Relaxed structures from a DFT study of these cases:
- an N vacancy with added O near the interface of Si3N4 on the polar faces of Al0.25Ga0.75N
- an N vacancy near the interface of Si3N4 on the polar faces of Al0.25Ga0.75N

They can include metastable forms and reference structures, such as a clean host or a free molecule. Learned potentials proposed many of the starting structures, and made any amorphous part.

A periodic cell (Al20Ga55H21N145OSi50, net moment 1 μB), relaxed in r2SCAN:
292
Lattice="11.4786 0 0 -0.4415 11.4701 0 -0.3003 -0.2072 23.7841" pbc="T T T"
H 7.275 10.316 0.014
N 10.199 1.197 0.465
N 0.044 6.634 0.531
N 9.173 4.41 0.673
N 6.988 1.981 0.771
N 3.831 2.716 0.831
N 0.749 3.522 0.834
N 6.09 5.027 0.764
N 2.125 8.899 0.835
N 10.563 9.681 0.815
N 4.304 11.079 0.772
N 1.637 0.416 0.936
N 3.102 5.805 0.937
N 8.303 7.372 0.914
N 5.243 8.042 0.905
N 7.468 10.423 0.999
Ga 8.738 2.497 1.242
Al 0.405 1.677 1.349
Ga 10.141 7.858 1.329
Al 9.25 10.968 1.309
Ga 6.538 0.28 1.421
Ga 3.359 0.894 1.436
Ga 5.689 3.187 1.397
Ga 10.95 4.873 1.399
Ga 7.837 5.574 1.444
Al 4.763 6.27 1.448
Ga 1.792 7.049 1.371
Al 0.84 10.188 1.408
Ga 2.578 4.099 1.455
Ga 6.986 8.633 1.54
Ga 3.901 9.33 1.492
N 8.788 2.516 3.249
N 9.229 10.938 3.226
N 0.359 1.754 3.264
N 10.965 4.845 3.31
N 10.104 7.842 3.289
N 0.863 10.076 3.319
N 6.528 0.207 3.367
N 3.492 0.955 3.38
N 5.662 3.322 3.354
N 2.576 4.057 3.402
N 7.824 5.548 3.366
N 4.824 6.329 3.37
N 1.737 7.112 3.368
N 6.947 8.614 3.448
N 3.897 9.32 3.417
Ga 1.684 0.446 3.916
Ga 10.097 1.243 3.936
Ga 6.998 2.014 3.931
Al 3.042 5.829 3.924
Ga 10.547 9.649 3.927
Ga 3.903 2.754 3.985
Ga 0.804 3.517 3.964
Ga 9.202 4.286 3.95
Al 6.088 5.057 3.972
Ga -0.032 6.608 3.988
Ga 8.333 7.344 3.974
Al 5.216 8.079 4.011
Al 2.138 8.856 3.992
Ga 7.457 10.436 3.966
Ga 4.345 11.144 4.03
N 1.697 0.46 5.89
N 10.099 1.227 5.891
N 6.988 1.958 5.904
N 3.897 2.751 5.93
N 0.777 3.543 5.922
N 9.254 4.3 5.905
N 6.108 5.043 5.86
N 3 5.844 5.851
N -0.027 6.556 5.944
N 8.336 7.36 5.915
N 5.192 8.13 5.893
N 2.167 8.851 5.897
N 10.539 9.649 5.884
N 7.423 10.456 5.922
N 4.371 11.129 5.985
Al 6.549 0.214 6.528
Ga 8.763 2.497 6.51
Ga 5.671 3.258 6.532
Ga 2.571 4.05 6.52
Al 10.985 4.8 6.519
Ga 7.876 5.556 6.496
Ga 4.776 6.321 6.514
Al 1.724 7.096 6.488
Ga 10.115 7.871 6.528
Ga 6.978 8.645 6.501
Al 3.895 9.367 6.521
Ga 0.835 10.147 6.545
Ga 9.214 10.917 6.538
Ga 3.455 0.964 6.56
Ga 0.387 1.735 6.555
N 6.538 0.217 8.436
N 10.995 4.788 8.424
N 7.827 5.553 8.441
N 1.729 7.097 8.386
N 3.925 9.33 8.416
N 3.426 1.004 8.53
N 0.422 1.697 8.534
N 8.759 2.501 8.458
N 5.632 3.286 8.496
N 2.615 4.008 8.488
N 4.829 6.318 8.48
N 10.108 7.904 8.484
N 6.948 8.626 8.455
N 0.853 10.196 8.528
N 9.216 10.915 8.498
Ga 9.201 4.306 9.023
Al 6.105 5.033 9.046
Ga -0.032 6.596 9.012
Ga 8.312 7.358 9.005
Al 5.224 8.092 9.026
Ga 10.092 1.236 9.111
Ga 6.982 1.998 9.089
Al 3.901 2.758 9.101
Ga 0.847 3.511 9.127
Ga 3.025 5.814 9.086
Ga 2.157 8.861 9.111
Ga 7.432 10.413 9.081
Ga 4.313 11.137 9.06
Al 1.724 0.458 9.172
Ga 10.566 9.697 9.178
N 6.128 5.007 10.945
N 8.348 7.377 10.942
N 5.217 8.09 10.919
N 3.906 2.769 11.007
N 9.196 4.311 10.957
N 2.965 5.844 11.041
N -0.015 6.634 10.963
N 7.435 10.415 11.048
N 4.263 11.053 11.009
N 1.7 0.462 11.111
N 10.073 1.296 11.061
N 7.041 1.982 11.069
N 0.824 3.493 11.136
N 2.187 8.807 11.087
N 10.567 9.743 11.254
Ga 10.971 4.848 11.511
Ga 10.108 7.902 11.486
Ga 6.468 0.168 11.588
Al 8.786 2.572 11.579
Ga 5.674 3.234 11.63
Ga 7.858 5.607 11.564
Ga 4.784 6.277 11.552
Ga 6.983 8.61 11.551
Al 3.934 9.273 11.602
Ga 3.492 0.977 11.704
Al 0.354 1.707 11.661
Al 1.679 7.077 11.666
Ga 2.606 4.059 11.779
Ga 9.132 11.031 11.774
Ga 0.958 10.127 11.877
H 0.232 1.539 13.241
H 3.834 1.167 13.31
N 6.082 -0.011 13.418
N 8.938 2.948 13.39
N 6.986 8.278 13.446
N 10.792 5.209 13.452
N 8.101 5.778 13.492
N 5.009 6.116 13.454
N 1.373 7.178 13.548
O 9.982 7.724 13.509
N 4.061 8.698 13.56
N 5.563 3.159 13.714
N 2.943 4.29 13.657
N 8.999 0.019 13.835
N 1.588 9.839 13.831
H -0.019 4.532 13.874
Si 9.149 4.554 13.94
H 4.268 9.637 13.944
H 6.534 3.388 13.953
Si 8.341 7.385 14.025
Si 5.481 7.623 14.044
Si -0.173 6.783 14.139
Si 4.55 4.66 14.206
H 0.433 2.652 14.284
Si 2.392 8.362 14.329
Si 5.533 1.333 14.409
H 9.302 10.996 14.376
Si 6.934 11.212 14.496
Si 8.808 1.731 14.58
N 0.539 3.398 14.99
N 7.214 1.408 15.132
Si 2.167 3.896 15.115
Si 0.9 10.611 15.118
N 1.509 0.813 15.378
N 10.67 10.635 15.533
N 9.201 4.326 15.606
N 3.361 2.735 15.701
N 8.487 7.893 15.686
N 4.63 0.448 15.769
N 10.079 1.838 15.776
N 5.698 7.657 15.755
N 6.575 10.187 15.787
N 4.701 4.837 15.938
N -0.393 6.801 15.86
Si 10.613 3.453 16.03
N 2.81 8.042 16.007
Si -0.118 0.803 16.134
Si 3.008 1.176 16.148
H 9.043 5.113 16.22
N 1.941 5.257 16.238
Si 7.034 8.609 16.291
Si 4.532 3.344 16.832
Si 9.804 7.598 16.759
Si 4.376 7.925 16.752
N 1.29 10.027 16.757
Si 5.254 10.868 16.78
H 6.405 2.057 16.907
Si 3.437 5.395 17.049
Si 0.497 5.745 17.013
Si -0.361 10.202 17.159
N 4.246 9.569 17.391
N 11.07 4.213 17.465
Si 2.511 9.164 17.461
N 5.686 2.362 17.572
H 6.81 6.044 17.682
N 2.58 1.357 17.792
N 10.3 8.919 17.795
N -0.152 0.317 17.858
N 9.393 6.437 17.931
N 4.053 6.699 17.949
N 6.848 0.123 18.027
N 3.483 4.005 18.045
N 7.095 8.768 18.002
H 2.029 0.62 18.204
N 0.6 6.751 18.433
H 8.74 2.14 18.503
Si 7.922 5.991 18.645
Si 7.369 10.365 18.733
Si 2.664 2.736 18.793
Si 10.057 3.885 18.911
Si 5.91 1.281 19.006
N 9.64 2.206 18.972
N 8.352 4.429 19.19
Si 10.563 6.513 19.224
N 2.103 8.847 19.189
Si 10.359 0.687 19.279
N 8.975 10.673 19.358
Si 10.104 9.299 19.503
Si 6.5 8.127 19.571
Si 4.272 6.277 19.674
N 4.972 -0.06 19.803
N 1.289 3.029 19.818
Si 1.601 7.267 19.795
N 10.927 4.98 19.926
N 3.807 2.306 19.976
N 5.421 4.904 20.009
N 2.56 5.859 20.121
N 7.496 6.862 20.095
N 4.891 7.924 20.118
N 6.396 2.48 20.223
N 9.893 7.771 20.165
N 6.636 9.756 20.167
Si 7.108 4.046 20.293
N 2.138 0.32 20.361
Si 1.715 10.065 20.437
Si 1.121 4.653 20.471
N -0.032 9.89 20.452
Si 3.77 0.745 20.649
Si 4.891 3.373 20.61
Si 4.777 9.741 20.654
Si 1.122 1.597 20.907
N 10.984 0.936 20.99
H -0.39 10.707 20.965
Si 8.692 7.372 21.323
N 0.701 7.367 21.405
H 0.163 8.233 21.369
N 3.135 9.879 21.526
Si 7.257 10.098 21.769
N 8.363 0.285 22.007
N 7.346 4.324 22.028
N 0.77 4.83 22.18
N 9.545 6.03 22.209
N 8.203 8.749 22.165
N 4.07 0.944 22.325
N 4.505 3.65 22.264
N 5.527 10.151 22.254
H 7.561 0.829 22.351
Si 9.806 1.254 22.379
N 1.666 2.299 22.389
N 10.106 3.036 22.37
H 5.47 6.139 22.387
Si -0.164 6.244 22.503
Si 8.955 4.404 22.687
Si 5.763 4.752 22.799
Si 4.047 10.83 22.81
Si 3.421 2.414 22.897
Si 0.366 3.35 22.896
H 1.901 8.672 23.597
H 10.215 9.453 23.574
H 7.944 7.321 23.687
H 4.972 7.892 23.668

A periodic cell (Al20Ga55H21N145OSi50, charge +1), relaxed in r2SCAN:
292
Lattice="11.4786 0 0 -0.4415 11.4701 0 -0.3003 -0.2072 23.7841" pbc="T T T"
H 7.274 10.318 0.02
N 10.195 1.202 0.475
N 0.04 6.633 0.541
N 9.173 4.41 0.682
N 6.989 1.982 0.784
N 3.831 2.717 0.836
N 0.748 3.524 0.84
N 6.088 5.029 0.769
N 2.124 8.9 0.842
N 10.561 9.682 0.822
N 4.303 11.081 0.776
N 1.634 0.418 0.947
N 3.099 5.807 0.949
N 8.302 7.373 0.921
N 5.243 8.044 0.912
N 7.467 10.424 1.006
Ga 8.739 2.5 1.242
Ga 10.138 7.859 1.332
Al 9.248 10.97 1.313
Ga 6.535 0.279 1.423
Ga 3.358 0.895 1.437
Al 0.403 1.68 1.354
Ga 5.687 3.19 1.398
Ga 10.95 4.874 1.401
Ga 7.834 5.574 1.447
Ga 1.789 7.051 1.374
Al 0.838 10.189 1.413
Ga 2.577 4.099 1.457
Al 4.762 6.271 1.45
Ga 6.985 8.634 1.544
Ga 3.9 9.332 1.495
N 9.226 10.938 3.234
N 0.355 1.756 3.272
N 8.789 2.516 3.254
N 10.963 4.848 3.315
N 10.101 7.843 3.295
N 0.858 10.077 3.326
N 6.526 0.207 3.372
N 3.489 0.955 3.385
N 5.66 3.322 3.358
N 2.574 4.057 3.406
N 7.824 5.549 3.372
N 4.823 6.33 3.375
N 1.733 7.114 3.375
N 3.895 9.321 3.422
N 6.947 8.614 3.454
Ga 1.682 0.447 3.915
Ga 10.095 1.243 3.939
Ga 6.996 2.015 3.927
Al 3.04 5.83 3.921
Ga 10.545 9.65 3.929
Ga 3.901 2.755 3.985
Ga 0.803 3.519 3.963
Ga 9.2 4.287 3.95
Al 6.085 5.058 3.973
Ga -0.035 6.61 3.992
Ga 8.331 7.344 3.977
Al 5.215 8.08 4.013
Al 2.135 8.857 3.995
Ga 7.454 10.436 3.967
Ga 4.342 11.145 4.031
N 1.692 0.46 5.894
N 10.095 1.227 5.897
N 6.986 1.958 5.903
N 3.893 2.751 5.931
N 0.773 3.544 5.923
N 9.25 4.3 5.906
N 6.105 5.043 5.862
N 2.996 5.845 5.852
N 8.335 7.361 5.92
N 5.19 8.13 5.897
N 2.162 8.853 5.902
N 10.534 9.651 5.888
N 7.421 10.456 5.925
N -0.034 6.559 5.95
N 4.367 11.13 5.987
Al 6.545 0.214 6.527
Ga 8.759 2.498 6.509
Ga 5.667 3.258 6.529
Ga 2.568 4.051 6.518
Al 10.981 4.801 6.52
Ga 7.871 5.557 6.495
Ga 4.772 6.32 6.513
Al 1.721 7.096 6.489
Ga 10.112 7.874 6.532
Ga 6.975 8.645 6.501
Al 3.892 9.367 6.521
Ga 0.83 10.147 6.545
Ga 9.209 10.917 6.539
Ga 3.452 0.965 6.558
Ga 0.384 1.738 6.553
N 6.536 0.215 8.436
N 10.991 4.789 8.424
N 7.825 5.554 8.44
N 1.725 7.096 8.387
N 3.92 9.33 8.415
N 3.42 1.001 8.526
N 0.416 1.699 8.531
N 8.756 2.501 8.457
N 5.63 3.283 8.493
N 2.61 4.006 8.485
N 4.826 6.315 8.479
N 10.105 7.91 8.492
N 6.945 8.625 8.456
N 0.843 10.192 8.53
N 9.211 10.915 8.501
Ga 9.197 4.308 9.022
Al 6.102 5.03 9.045
Ga -0.035 6.596 9.014
Ga 8.307 7.357 9.006
Al 5.218 8.09 9.024
Ga 10.087 1.238 9.106
Ga 6.978 1.998 9.088
Al 3.897 2.755 9.098
Ga 0.845 3.512 9.126
Ga 3.022 5.812 9.085
Ga 2.154 8.859 9.108
Ga 7.424 10.412 9.08
Ga 4.307 11.137 9.06
Al 1.718 0.456 9.167
Ga 10.559 9.701 9.179
N 6.125 5.001 10.945
N 8.344 7.378 10.941
N 5.21 8.086 10.916
N 3.899 2.765 11.002
N 9.193 4.311 10.954
N 2.961 5.843 11.039
N -0.022 6.637 10.962
N 7.428 10.412 11.048
N 4.259 11.051 11.004
N 1.684 0.452 11.097
N 10.068 1.293 11.056
N 7.037 1.981 11.065
N 0.818 3.492 11.134
N 2.176 8.807 11.082
N 10.551 9.742 11.257
Ga 10.967 4.848 11.513
Ga 10.101 7.896 11.495
Ga 6.458 0.17 11.589
Al 8.782 2.574 11.574
Ga 5.665 3.226 11.63
Ga 7.854 5.605 11.566
Ga 4.78 6.273 11.554
Ga 6.973 8.604 11.551
Al 3.928 9.272 11.599
Ga 3.476 0.971 11.71
Al 0.351 1.704 11.657
Al 1.675 7.075 11.666
Ga 2.605 4.055 11.782
Ga 9.117 11.038 11.765
Ga 0.956 10.126 11.874
H 0.223 1.504 13.234
H 3.724 1.129 13.291
N 6.086 0.009 13.421
N 8.945 2.946 13.383
N 10.791 5.208 13.449
N 6.985 8.279 13.442
N 8.101 5.775 13.489
N 5.013 6.114 13.453
N 1.369 7.177 13.543
O 9.979 7.725 13.504
N 4.057 8.7 13.553
N 5.566 3.147 13.724
N 2.945 4.293 13.655
N 9.017 0 13.805
N 1.57 9.837 13.817
H 6.539 3.39 13.946
H -0.02 4.53 13.876
Si 9.15 4.553 13.94
H 4.263 9.637 13.942
Si 8.337 7.382 14.028
Si 5.478 7.624 14.044
Si -0.174 6.781 14.141
Si 4.549 4.661 14.212
H 0.438 2.65 14.287
Si 2.386 8.363 14.324
Si 5.587 1.346 14.445
H 9.317 10.985 14.364
Si 6.948 11.199 14.485
Si 8.833 1.725 14.569
N 0.54 3.402 14.985
N 7.252 1.397 15.137
Si 2.168 3.9 15.116
Si 0.898 10.613 15.114
N 1.516 0.813 15.377
N 10.669 10.64 15.529
N 9.202 4.321 15.604
N 3.364 2.742 15.702
N 8.485 7.889 15.685
N 4.649 0.466 15.769
N 10.092 1.836 15.767
N 5.697 7.661 15.752
N 6.585 10.187 15.783
N 4.701 4.842 15.941
N -0.396 6.8 15.858
Si 10.616 3.454 16.03
N 2.809 8.047 16
Si -0.109 0.804 16.139
Si 3.016 1.183 16.146
H 9.037 5.106 16.221
N 1.94 5.262 16.236
Si 7.035 8.608 16.294
Si 4.373 7.93 16.749
N 1.286 10.023 16.748
Si 4.532 3.351 16.839
Si 9.803 7.595 16.761
Si 5.263 10.872 16.782
H 6.422 2.078 16.928
Si 0.497 5.746 17.015
Si 3.434 5.4 17.051
Si -0.364 10.2 17.157
N 4.245 9.576 17.382
N 11.071 4.212 17.466
Si 2.51 9.167 17.46
N 5.69 2.372 17.579
H 6.808 6.045 17.685
N 2.586 1.359 17.79
N 10.296 8.919 17.793
N -0.15 0.315 17.859
N 9.391 6.434 17.932
N 4.048 6.706 17.948
N 6.848 0.126 18.029
N 3.48 4.01 18.048
N 7.093 8.77 18.003
H 2.04 0.618 18.203
N 0.598 6.753 18.434
H 8.736 2.14 18.519
Si 7.92 5.99 18.648
Si 7.369 10.367 18.737
Si 2.664 2.737 18.796
Si 10.058 3.885 18.914
Si 5.908 1.283 19.012
N 9.643 2.206 18.974
N 8.353 4.429 19.195
Si 10.562 6.513 19.226
N 2.102 8.851 19.189
Si 10.36 0.686 19.282
N 8.976 10.674 19.359
Si 10.104 9.299 19.503
Si 6.499 8.128 19.573
Si 4.271 6.28 19.676
N 4.973 -0.06 19.807
N 1.291 3.03 19.824
Si 1.6 7.271 19.797
N 10.928 4.981 19.929
N 3.81 2.306 19.976
N 5.42 4.906 20.014
N 2.559 5.862 20.124
N 7.495 6.863 20.098
N 4.89 7.927 20.119
N 6.397 2.481 20.23
N 9.892 7.771 20.167
N 6.637 9.757 20.17
Si 7.108 4.048 20.298
N 2.137 0.323 20.363
Si 1.714 10.068 20.438
Si 1.122 4.655 20.474
N -0.032 9.891 20.451
Si 4.891 3.375 20.614
Si 3.77 0.745 20.652
Si 4.777 9.74 20.658
Si 1.122 1.599 20.913
N 10.983 0.937 20.998
H -0.392 10.706 20.968
Si 8.691 7.373 21.326
N 0.699 7.37 21.411
H 0.159 8.235 21.373
N 3.134 9.88 21.529
Si 7.256 10.097 21.773
N 8.363 0.285 22.013
N 7.345 4.326 22.035
N 0.771 4.832 22.185
N 9.544 6.032 22.216
N 8.203 8.749 22.173
H 7.558 0.831 22.346
N 4.069 0.945 22.33
N 4.504 3.652 22.269
N 5.527 10.15 22.259
Si 9.802 1.258 22.378
N 1.664 2.299 22.397
N 10.104 3.038 22.378
H 5.468 6.145 22.395
Si -0.165 6.245 22.505
Si 8.954 4.407 22.691
Si 5.761 4.755 22.8
Si 4.046 10.831 22.812
Si 3.42 2.416 22.9
Si 0.367 3.352 22.9
H 1.9 8.674 23.604
H 10.21 9.452 23.581
H 7.944 7.324 23.694
H 4.973 7.897 23.675

A periodic cell (Al20Ga55H21N145OSi50, charge +1), relaxed in HSE06:
292
Lattice="11.4786 0 0 -0.4415 11.4701 0 -0.3003 -0.2072 23.7841" pbc="T T T"
H 7.304 10.312 0.022
N 10.198 1.202 0.474
N 0.04 6.633 0.533
N 9.175 4.411 0.678
N 6.993 1.981 0.804
N 3.833 2.716 0.832
N 0.752 3.524 0.836
N 6.09 5.028 0.766
N 10.564 9.682 0.832
N 4.307 11.076 0.769
N 8.307 7.374 0.923
N 5.246 8.043 0.92
N 2.124 8.901 0.85
N 1.637 0.417 0.962
N 3.1 5.808 0.969
N 7.473 10.42 1.009
Ga 8.744 2.499 1.243
Ga 10.141 7.859 1.337
Al 9.253 10.971 1.322
Ga 6.54 0.274 1.421
Ga 3.365 0.894 1.435
Al 0.406 1.68 1.356
Ga 5.688 3.192 1.398
Ga 10.953 4.874 1.395
Ga 7.834 5.575 1.444
Ga 1.788 7.052 1.376
Al 0.84 10.19 1.427
Ga 2.58 4.095 1.458
Al 4.765 6.269 1.457
Ga 6.989 8.631 1.549
Ga 3.902 9.33 1.497
N 9.229 10.937 3.241
N 0.358 1.757 3.275
N 8.793 2.516 3.255
N 10.965 4.848 3.311
N 10.103 7.841 3.3
N 0.861 10.076 3.336
N 6.529 0.204 3.373
N 3.495 0.955 3.384
N 5.663 3.322 3.359
N 2.575 4.054 3.407
N 7.827 5.548 3.37
N 4.828 6.329 3.379
N 1.732 7.113 3.376
N 3.899 9.321 3.425
N 6.951 8.613 3.458
Ga 1.688 0.448 3.912
Ga 10.099 1.243 3.941
Ga 6.999 2.013 3.923
Ga 9.204 4.287 3.95
Al 3.042 5.829 3.916
Ga 10.547 9.647 3.933
Ga 3.904 2.755 3.986
Ga 0.803 3.521 3.962
Al 6.09 5.055 3.975
Ga -0.033 6.608 3.994
Ga 8.332 7.341 3.98
Al 5.217 8.079 4.015
Al 2.14 8.854 3.998
Ga 7.454 10.435 3.97
Ga 4.346 11.143 4.033
N 1.695 0.46 5.893
N 10.098 1.226 5.898
N 6.989 1.957 5.901
N 3.896 2.749 5.931
N 0.775 3.543 5.922
N 9.252 4.299 5.906
N 6.109 5.042 5.864
N 2.999 5.843 5.85
N 8.337 7.359 5.923
N 5.194 8.128 5.899
N 2.164 8.851 5.904
N 10.536 9.649 5.891
N 7.424 10.454 5.927
N -0.032 6.558 5.952
N 4.37 11.129 5.988
Al 6.548 0.213 6.528
Ga 8.761 2.497 6.508
Ga 5.669 3.256 6.527
Ga 2.571 4.05 6.515
Al 10.983 4.799 6.521
Ga 7.874 5.555 6.495
Ga 4.774 6.318 6.51
Al 1.724 7.093 6.488
Ga 10.114 7.873 6.535
Ga 6.976 8.644 6.503
Al 3.896 9.365 6.52
Ga 0.833 10.147 6.543
Ga 9.211 10.916 6.54
Ga 3.454 0.964 6.558
Ga 0.387 1.736 6.551
N 6.538 0.214 8.437
N 10.993 4.787 8.425
N 7.828 5.552 8.441
N 1.727 7.093 8.386
N 3.922 9.327 8.416
N 3.423 0.999 8.525
N 0.418 1.697 8.528
N 8.758 2.499 8.456
N 5.632 3.281 8.491
N 2.612 4.006 8.482
N 4.827 6.313 8.476
N 10.106 7.908 8.495
N 6.947 8.624 8.457
N 0.845 10.189 8.527
N 9.213 10.913 8.502
Ga 9.198 4.304 9.02
Al 6.103 5.028 9.044
Ga -0.032 6.594 9.011
Ga 8.307 7.355 9.007
Al 5.221 8.087 9.022
Ga 10.089 1.236 9.103
Ga 6.98 1.997 9.086
Al 3.899 2.755 9.096
Ga 0.849 3.509 9.121
Ga 3.025 5.81 9.084
Ga 2.156 8.857 9.103
Ga 7.425 10.41 9.081
Ga 4.311 11.134 9.057
Al 1.72 0.454 9.162
Ga 10.562 9.7 9.179
N 6.126 4.998 10.945
N 8.345 7.376 10.942
N 5.212 8.081 10.916
N 3.901 2.763 11
N 9.196 4.309 10.953
N 2.962 5.841 11.037
N -0.022 6.635 10.961
N 4.264 11.046 11.002
N 1.685 0.448 11.091
N 10.069 1.291 11.051
N 7.037 1.978 11.062
N 0.822 3.492 11.126
N 2.176 8.805 11.078
N 7.429 10.409 11.051
N 10.551 9.739 11.255
Ga 10.97 4.844 11.51
Ga 10.102 7.893 11.493
Ga 6.46 0.169 11.59
Al 0.354 1.704 11.645
Al 8.784 2.571 11.57
Ga 5.666 3.223 11.626
Ga 7.856 5.602 11.564
Ga 4.781 6.269 11.554
Ga 6.974 8.601 11.552
Al 3.927 9.266 11.591
Ga 3.477 0.966 11.7
Al 1.675 7.074 11.664
Ga 2.607 4.053 11.778
Ga 9.119 11.037 11.761
Ga 0.956 10.124 11.869
H 0.234 1.504 13.224
H 3.715 1.123 13.286
N 6.091 0.023 13.424
N 8.947 2.944 13.378
N 10.797 5.203 13.447
N 6.984 8.268 13.443
N 8.106 5.769 13.486
N 5.018 6.103 13.452
N 1.364 7.181 13.541
O 9.975 7.715 13.503
N 4.055 8.69 13.549
N 5.564 3.141 13.728
N 2.943 4.294 13.655
N 9.018 0.007 13.809
N 1.569 9.836 13.815
H 6.534 3.388 13.948
H -0.019 4.528 13.877
Si 9.158 4.549 13.932
H 4.264 9.625 13.935
Si 8.336 7.373 14.027
Si 5.477 7.614 14.041
Si -0.178 6.777 14.138
Si 4.545 4.653 14.215
H 0.449 2.648 14.299
Si 2.385 8.364 14.32
H 9.316 10.995 14.368
Si 5.596 1.355 14.45
Si 6.95 11.208 14.488
Si 8.84 1.729 14.568
N 0.547 3.402 14.99
N 7.258 1.4 15.142
Si 2.172 3.907 15.12
Si 0.903 10.613 15.114
N 1.523 0.813 15.379
N 10.677 10.645 15.527
N 9.208 4.316 15.595
N 3.366 2.749 15.7
N 5.696 7.661 15.748
N 8.483 7.884 15.684
N 4.655 0.478 15.767
N 10.103 1.838 15.762
N 6.585 10.19 15.781
N 4.693 4.843 15.943
N -0.401 6.795 15.854
Si 10.62 3.455 16.026
N 2.81 8.049 15.997
Si -0.099 0.805 16.137
Si 3.021 1.19 16.145
H 9.038 5.097 16.213
N 1.935 5.263 16.242
Si 7.033 8.609 16.287
Si 4.375 7.933 16.745
N 1.288 10.023 16.744
Si 4.526 3.352 16.841
Si 9.802 7.592 16.759
Si 5.266 10.877 16.778
H 6.411 2.069 16.927
Si 0.487 5.746 17.014
Si 3.43 5.403 17.052
Si -0.361 10.201 17.153
N 4.243 9.579 17.369
N 11.066 4.219 17.463
Si 2.512 9.165 17.451
N 5.68 2.367 17.576
H 6.81 6.052 17.689
N 2.585 1.367 17.785
N 10.296 8.919 17.785
N -0.146 0.315 17.855
N 9.396 6.433 17.932
N 4.047 6.71 17.945
N 6.837 0.129 18.028
N 7.09 8.775 17.997
N 3.483 4.015 18.053
H 2.038 0.628 18.197
N 0.595 6.756 18.428
H 8.73 2.15 18.558
Si 7.925 5.995 18.65
Si 7.365 10.372 18.729
Si 2.671 2.738 18.799
Si 10.06 3.893 18.91
Si 5.893 1.29 19.01
N 9.655 2.214 18.969
N 8.356 4.434 19.198
Si 10.564 6.518 19.226
N 2.106 8.849 19.179
Si 10.365 0.689 19.278
N 8.975 10.679 19.347
Si 10.102 9.304 19.49
Si 6.5 8.131 19.566
Si 4.271 6.284 19.67
N 4.976 -0.061 19.805
N 1.302 3.036 19.827
Si 1.598 7.271 19.785
N 10.934 4.985 19.926
N 3.823 2.296 19.968
N 5.42 4.911 20.021
N 2.558 5.867 20.117
N 7.495 6.865 20.094
N 4.892 7.932 20.11
N 6.399 2.491 20.222
N 9.888 7.779 20.162
N 6.638 9.759 20.163
Si 7.104 4.061 20.297
N 2.136 0.325 20.354
N -0.029 9.895 20.431
Si 1.717 10.069 20.422
Si 1.127 4.663 20.471
Si 4.895 3.373 20.613
Si 4.781 9.746 20.649
Si 3.77 0.736 20.652
Si 1.127 1.604 20.908
H -0.385 10.707 20.95
N 10.988 0.937 20.996
Si 8.688 7.375 21.32
H 0.145 8.224 21.343
N 0.689 7.364 21.39
N 3.138 9.894 21.513
Si 7.259 10.095 21.766
N 8.373 0.278 22.017
N 7.345 4.329 22.033
N 0.77 4.831 22.181
N 9.543 6.031 22.209
N 8.195 8.744 22.17
N 5.529 10.152 22.248
H 7.567 0.827 22.331
N 4.066 0.943 22.329
N 4.506 3.646 22.266
Si 9.809 1.255 22.38
N 1.666 2.3 22.395
N 10.107 3.035 22.381
H 5.459 6.141 22.393
Si -0.171 6.241 22.494
Si 8.956 4.406 22.689
Si 5.76 4.752 22.795
Si 4.051 10.831 22.803
Si 3.421 2.414 22.896
Si 0.367 3.351 22.897
H 1.892 8.684 23.614
H 10.218 9.459 23.594
H 7.953 7.329 23.698
H 4.977 7.886 23.685
